First-principles data

- Sn2OF5 (C2/m), (11-1) surface, ending in F over SnO, from the bulk band edges: DFT-r2SCAN conduction band minimum below the vacuum level 6.0 eV
- Ba₂Ca(HPO₄)₂(H₂PO₄)₂ (P2₁/c), (010) surface plane, top layer H, then O, O, PO and H, from the bulk band edges: DFT-r2SCAN conduction band minimum below the vacuum level 1.1 eV
- Sc₂S₃ (Fddd), (103) surface plane, top layer Sc₂S₃, then Sc₂S₃, from the bulk band edges: DFT-HSE06 conduction band minimum below the vacuum level 4.1 eV
- Ag₂GeTe₃ (Cc), (111̄) surface plane, top layer half a layer of Ag, then Te, from the bulk band edges: r²SCAN+rVV10 conduction band minimum below the vacuum level 4.8 eV
- Ba₃Cr₂MoO₉ (P6₃/mmc), (101̄0) surface plane, top layer 2 O, then Ba₂Cr₂O₂, from the bulk band edges: DFT-HSE06 conduction band minimum below the vacuum level 2.7 eV
- AgCuInGaTe4 (I-4), (101) surface, ending in Te over Ga, from the bulk band edges: DFT-HSE06 conduction band minimum below the vacuum level 4.2 eV
- BaP₁₀ (Cmc2₁), (010) surface plane, top layer BaP, then 2 P, from the bulk band edges: DFT-HSE06 conduction band minimum below the vacuum level 2.6 eV
- Rb₂ZnBr₄ (P2₁/c), (001) surface plane, top layer Br, then Rb, from the bulk band edges: DFT-HSE06 conduction band minimum below the vacuum level 1.8 eV
- MgHg2Cd2Se5 (I-4m2), (100) surface, ending in MgHg2Cd2Se5 over MgHg2Cd2Se5, from the bulk band edges: DFT-HSE06 conduction band minimum below the vacuum level 5.1 eV
- ordered InAs₀.₂₅P₀.₇₅ (P4̄3m), (110) surface plane, top layer In₂AsP, then In₂P₂, from the bulk band edges: DFT-HSE06 conduction band minimum below the vacuum level 4.3 eV
- MgGa4O7 (C2/c), (31-1) surface, ending in 2 O over Ga2O, from the bulk band edges: DFT-r2SCAN conduction band minimum below the vacuum level 4.5 eV
- hexagonal BaTiO₃ (P6₃/mmc), (101̄2) surface plane, top layer 2 O, then BaO (out of Ba₄O₄), Ti and O, from the bulk band edges: DFT-r2SCAN conduction band minimum below the vacuum level 3.7 eV [measured: BaTiO3 (phase not stated): electron affinity = 3.82 eV (conduction band minimum relative to vacuum)]
- LaAu₃F₁₂ (R3̄c), (101̄4) surface plane, top layer F (out of AuF₂), then F, AuF (out of AuF₂) and F, from the bulk band edges: DFT-HSE06 conduction band minimum below the vacuum level 5.2 eV
- Cu₂BeSiSe₄ (I4̄2m), (001) surface plane, top layer half a layer of Cu, then 2 Se, from the bulk band edges: DFT-r2SCAN conduction band minimum below the vacuum level 3.4 eV
- Y₂ScCrS₆ (P2₁/c), (111) surface plane, top layer S, then 3 S, from the bulk band edges: DFT-r2SCAN conduction band minimum below the vacuum level 4.8 eV
- Sr2GaNbO6 (I4/m), (100) surface, ending in 2 O over Sr2GaNbO2, from the bulk band edges: DFT-r2SCAN conduction band minimum below the vacuum level 2.9 eV
- Rb₄B₉S₉ (P1̄), (001) surface plane, top layer Rb, then S, from the bulk band edges: DFT-r2SCAN conduction band minimum below the vacuum level 1.3 eV
- RuIn₃ (P4₂/mnm), (100) surface plane, top layer RuIn₂, then RuIn₂, from the bulk band edges: DFT-HSE06 conduction band minimum below the vacuum level 3.7 eV
- Hf₃Sn₂S₈ (C2/m), (100) surface plane, top layer Sn, then 4 S, from the bulk band edges: DFT-r2SCAN conduction band minimum below the vacuum level 4.2 eV
- BaGd₂O₄ (Fd3̄m), (100) surface plane, top layer half a layer of Ba, then 2 O, from the bulk band edges: DFT-r2SCAN conduction band minimum below the vacuum level 0.6 eV
- Tl2Pb(SeO4)2 (R-3m), (11-20) surface, ending in 2 O over Tl2PbSe2O4, from the bulk band edges: r²SCAN+rVV10 conduction band minimum below the vacuum level 3.2 eV
- GdMoO₄Cl (C2/m), (001) surface plane, top layer O, then Mo, from the bulk band edges: DFT-HSE06 conduction band minimum below the vacuum level 4.9 eV
- Ba₃NiSb₂O₉ (P6₃/mmc), (101̄1) surface plane, top layer half a layer of Ni, then Ba₂O₅, from the bulk band edges: r²SCAN+U conduction band minimum below the vacuum level 1.9 eV
- Hf3TiO8 (I-42m), (001) surface, ending in 2 O over 2 Hf, from the bulk band edges: DFT-HSE06 conduction band minimum below the vacuum level 3.7 eV